When a free-standing 1.91 nm thick (110) film of ScAl [Pm-3m] (8 atomic layers, 300 K, current along [001]) is calculated with DFT-r2SCAN (remark: not checked against measurements), the ballistic conductance normalised to width is 9.74 G₀/nm, the ballistic conductance normalised to cross-sectional area is 0.396 ×10¹⁵ S/m², the (G_bal/A)/(G_bal/A)_bulk is 1.04 and the conductivity relative to bulk at the same constant relaxation time is 0.902.
When methyl alcohol adsorbed on a bare (100)-oriented ZrN substrate (coverage 0.73 per nm², intact) is calculated with r2SCAN+rVV10 (remark: this method missed its lab check; the program warned about an electronic state), the electronic adsorption energy ΔE_ads, exothermic negative is -0.93 eV.
We ran DFT-r2SCAN on vacancy-assisted hafnium migration in Ta2C [P-3m1] (on Ta's site, paired with a vacancy of Ta) (remark: this method missed its lab check) and found that its Ea for diffusion at constant cv is 3.30 eV.
We ran rev-vdW-DF2 on O adatom on the Ru(0001) surface with an initial C2H5 areal density of 4.9 nm⁻² (1.02 nm² cell) (remark: the layer has a lower arrangement that the search missed; the search may have missed a lower arrangement of the layer) and found that its adsorbate net charge from Bader charge analysis is -0.87 e, its work-function difference between the surface with and without the adsorbate is 0.12 eV and its harmonic ν_max of the adsorbate is 487 cm-1.